{"compound": "Pd₂NiPt₃Ca₃Ge₆", "space_group": "F222", "method": "HSE12", "remark": "doubtful: it includes the strain energy of another functional's geometry", "ΔE_mix vs. I4̄m2 CaPtPdGe₂ and I4̄m2 CaPtNiGe₂ [meV atom⁻¹]": -8.86}